First-principles data

amorphous InGaZnO4 (cooled at 270 K/ps), Ga atom (bonded to 5 O; 2.90 Å from the defect) at interstitial H (charge -1; as a hydroxyl; nearest metals Ga at 2.3 Å, Ga at 2.6 Å, In at 2.9 Å, Ga at 2.9 Å and Zn at 3.0 Å) by r2SCAN meta-GGA (remark: such values missed their lab check; a learned potential made the glass; metals trap two of the electrons, and in HSE06 such forms are almost never as stable as charge +1; includes a lasting rearrangement of the glass) → quadrupole coupling C_Q of ⁷¹Ga 18.9 MHz, field-gradient asymmetry η 0.45
clean p(2×2)-reconstructed Si(100) surface with asymmetric (buckled) dimers after uptake of 0.8 HF/nm², 1.18 nm² surface cell by r2SCAN+rVV10 (remark: from a provisional projection) → mean F-Si ICOHP (added F bonded to 1 Si) -7.99 eV, mean F-Si bond order ICOBI (added F bonded to 1 Si) 0.65